A S substitutional on Te (S_Te) (site 1 of 2) in Ta2WSe4Te2 (#156) (site fraction 1/8) was studied in MS-PBEl (remark: doubtful: the cells may differ in a second way, such as a distortion that only some of them made, so their differences needn't come from the stated change), where its DOS near EF (about ±0.4 eV) equals 0.516 states/eV per atom. In12Al11GeP20Sb4 (#156) was studied in LDA, where its DOS near EF (about ±0.4 eV) equals 0.098 states/eV per atom. Sn substituting for Ga in Sr3Ir4Ga4 (I-42m) (1 in 12) was studied in optB88-vdW, where its DOS near EF (about ±0.4 eV) equals 0.554 states/eV per atom. Within M06-SX, a Ge substitutional on Sn (Ge_Sn) in SrMg2SnSi (#107) (site fraction 1/5) is found to have a DOS near EF (about ±0.4 eV) of 0.230 states/eV per atom. Within HSE12, a neutral Ru vacancy in RuIr6Ga (P4/mmm) (32-atom cell) is found to have a DOS near EF (about ±0.4 eV) of 0.559 states/eV per atom. Within rVV10, a neutral Hf vacancy defect (v_Hf) (3-fold site) in Hf2SnS5Te (#156) (periodic cell with 36 atoms) is found to have a DOS near EF (about ±0.4 eV) of 0.147 states/eV per atom. Within r²SCAN-L, Hf9Zr3N5F (#1) (well-separated dopants) is found to have a DOS near EF (about ±0.4 eV) of 0.558 states/eV per atom. Within optB88-vdW, a Pt substitutional on Ir (Pt_Ir) (6-fold site) in La3Ir7Pd2 (#12) (site fraction 1/21) is found to have a DOS near EF (about ±0.4 eV) of 0.783 states/eV per atom. Within HSE, a neutral interstitial O atom (O_i) in Ca2Pd6Sn (#147) (periodic cell with 27 atoms) is found to have a DOS near EF (about ±0.4 eV) of 0.284 states/eV per atom. A Ti substitutional on Ta (Ti_Ta) (site 3 of 3) in Ta3WO6 (#146) (site fraction 1/12) was studied in HSE (remark: doubtful: the cell isn't fully relaxed), where its DOS near EF (about ±0.4 eV) equals 0.209 states/eV per atom. A neutral La vacancy defect (v_La) in La2AuGa7 (#115) (periodic cell with 30 atoms) was studied in GGA-PBEsol, where its DOS near EF (about ±0.4 eV) equals 0.338 states/eV per atom. Within OFR2, MgPt9Al2 (#123) is found to have a DOS near EF (about ±0.4 eV) of 0.653 states/eV per atom. Ni5Ru3 (#38) was studied in WC, where its DOS near EF (about ±0.4 eV) equals 1.585 states/eV per atom. Fe5Sn (#164) was studied in r²SCAN, where its DOS near EF (about ±0.4 eV) equals 0.528 states/eV per atom, its degree of spin polarisation around EF equals -33.92 % and its largest on-site spin moment equals 2.720 μB. Within HSE03, Sn substituting for In in Mg2TiRh4In (P4/mmm) (1 in 4) is found to have a DOS near EF (about ±0.4 eV) of 0.203 states/eV per atom. Within GGA-PBEsol, Ti2Ir2Co2ZnAl (P-4m2) is found to have a DOS near EF (about ±0.4 eV) of 0.459 states/eV per atom, a degree of spin polarisation around EF of 38.47 % and a largest on-site spin moment of 0.559 μB. Within rMS-RPBEl, a neutral Ta-on-Ti antisite in Ti2TaB6 (P-31m) (54-atom cell) is found to have a DOS near EF (about ±0.4 eV) of 0.222 states/eV per atom. Within WC, a neutral interstitial H atom (H_i) in Ga3BAs4 (#156) (periodic cell with 32 atoms) is found to have a DOS near EF (about ±0.4 eV) of 0.092 states/eV per atom. A W substitutional on vanadium (W_V) (next to 4 Al and 8 V) in V5Al3 (#12) (site fraction 1/20) was studied in GGA-PBEsol, where its DOS near EF (about ±0.4 eV) equals 0.872 states/eV per atom. Within GGA-PBEsol, a Mo substitutional on Hf (Mo_Hf) in ScHfIrCu (#216) (site fraction 1/8) is found to have a DOS near EF (about ±0.4 eV) of 0.683 states/eV per atom. Within r²SCAN, Pt substituting for Cu in CaCu2Ga3 (P6/mmm) (1 in 12) is found to have a DOS near EF (about ±0.4 eV) of 0.257 states/eV per atom. Within HISS, a Rh substitutional on Nb (Rh_Nb) in L10 NbIr (with 6.25% rhodium) is found to have a DOS near EF (about ±0.4 eV) of 0.486 states/eV per atom. A neutral Fe vacancy defect (v_Fe) in FeCo3 (#129) (periodic cell with 32 atoms) was studied in GGA-PBEsol, where its DOS near EF (about ±0.4 eV) equals 1.089 states/eV per atom, its degree of spin polarisation around EF equals -64.37 %, its net spin magnetic moment per cell equals 59.2 μB and its largest on-site spin moment equals 2.699 μB. Within GGA-PBEsol, a Pb substitutional on Ag (Pb_Ag) in Pt9AgCu2 (#123) (site fraction 1/4) is found to have a DOS near EF (about ±0.4 eV) of 0.855 states/eV per atom. A Se substitutional on S (Se_S) (site 2 of 3) in Y6SiS5 (#12) (with 5% selenium) was studied in rev-vdW-DF2, where its DOS near EF (about ±0.4 eV) equals 0.386 states/eV per atom. Within HSE, Ni3ZnSi2 (#191) is found to have a DOS near EF (about ±0.4 eV) of 0.318 states/eV per atom. Within GGA-PBEsol, a Si substitutional on Ge (Si_Ge) (site 1 of 3) in La2Zn3AlGe4 (#21) (site fraction 1/12) is found to have a DOS near EF (about ±0.4 eV) of 0.433 states/eV per atom. A N substitutional on O (N_O) in Ti3SiO (#63) (site fraction 1/6) was studied in GGA-PBEsol, where its DOS near EF (about ±0.4 eV) equals 0.533 states/eV per atom. Neutral antisite Ge on the Sn sublattice (Ge_Sn) in SnSi3C2Ge2 (#42) (periodic cell with 32 atoms) was studied in r²SCAN (remark: doubtful: the cells may differ in a second way, such as a distortion that only some of them made, so their differences needn't come from the stated change), where its DOS near EF (about ±0.4 eV) equals 0.195 states/eV per atom. Within HSE, a neutral Pt vacancy defect (v_Pt) (site 2 of 7) in Pt7PdGe2Si6 (#6) (periodic cell with 32 atoms) is found to have a DOS near EF (about ±0.4 eV) of 0.200 states/eV per atom. Within AM05, a W substitutional on vanadium (W_V) in A15 V3Co (site fraction 1/24) is found to have a DOS near EF (about ±0.4 eV) of 1.113 states/eV per atom. Within GGA-PBEsol, a Ge substitutional on Si (Ge_Si) (4-fold site) in La2Au4GaSi3 (#115) (site fraction 1/12) is found to have a DOS near EF (about ±0.4 eV) of 0.358 states/eV per atom.